1. WCo2 in P63/mmc, #194: DFT-r2SCAN density of states at the Fermi energy including spin-orbit interaction 0.88 per eV per atom, cohesion energy calculated with SO coupling 5.53 eV atom⁻¹
2. ScZrCu2Sn2 in P3m1: DFT-r2SCAN tin 5s occupation number per atom 1.4, band center ε_5s − E_F of occupied Sn states -8.41 eV, tin 5p occupation number per atom 3.3, band center ε_5p − E_F of occupied Sn states -3.24 eV